crystal & space group & system & theory & E$_{surf}$ [J m⁻²] \\
\hline
Fe4Pt2Pd2Ni & C2/m & (100) surface, 16.1 Å film & PET-OMat-S (machine-learned potential) & 1.89 \\
CaYTeSe & R3m, no. 160 & (11$\bar{2}$0) face, 4.2 Å film & PET-OMAD-S (machine-learned potential) & 0.70 \\